When beta-molybdenum digermanide (under biaxial strain of +1% in the (001) plane) is calculated with PET-OMat-S (machine-learned potential), the lowest optical phonon at the zone centre (negative if imaginary) is 163.2 cm⁻¹. We ran PET-MAD-S 1.6 (machine-learned potential) on SnSi3 in R3m (on the lattice of GeSi3) and found that its lowest optical phonon at the zone centre (negative if imaginary) is 50.90 cm⁻¹. When CsBa2PI2 in P-6m2 is calculated with LDA, the lowest optical phonon at the zone centre (negative if imaginary) is 38.79 cm⁻¹. When indium phosphide in Pa$\bar{3}$, no. 205 is calculated with PBEsol, the lowest optical phonon at the zone centre (negative if imaginary) is 53.40 cm⁻¹. We ran GFN1-xTB (tight binding) on Ge3Si in P-4m2 (+1.5% shear strain between [100] and [001]) and found that its lowest optical phonon at the zone centre (negative if imaginary) is 70.18 cm⁻¹. We ran PBEsol on Ti2N2O in Cmc21 and found that its lowest optical phonon at the zone centre (negative if imaginary) is 106.0 cm⁻¹. We ran PBEsol on FeSi-type RuSi in P213 and found that its lowest optical phonon at the zone centre (negative if imaginary) is 162.5 cm⁻¹. When SnSiGe$_{2}$O$_{8}$ in P2/m, no. 10 (strained +2.25% in shear between [001] and [010]) is calculated with PET-MAD-S 1.6 (machine-learned potential), the lowest optical phonon at the zone centre (negative if imaginary) is 149.5 cm⁻¹. When CdZnSeTe in P3m1, no. 156 is calculated with PBE, the lowest optical phonon at the zone centre (negative if imaginary) is 60.03 cm⁻¹. When unstrained TiO2 (rutile, P42/mnm) is measured, the electronic permittivity is 7 (single crystal, direction not clearly stated). When titanium dioxide in P2$_{1}$/c, no. 14 (using the HfO$_{2}$ cell parameters) is calculated with PBEsol (remark: doubtful: a control may not isolate what it is meant to, or may not be quite as described), the lowest optical phonon at the zone centre (negative if imaginary) is 22.59 cm⁻¹ and the mean electronic relative permittivity is 6.632. We ran PBEsol on the Ni-Zn-Sn compound NiZnSn$_{2}$ in P$\bar{3}$m1, no. 164 (at 2.5 gigapascals) and found that its lowest optical phonon at the zone centre (negative if imaginary) is 127.3 cm⁻¹. We ran MACE-MPA-0 (machine-learned potential) on the Ag-Ni-Sn compound Ag$_{2}$NiSn in Pm, no. 6 and found that its lowest optical phonon at the zone centre (negative if imaginary) is 43.11 cm⁻¹.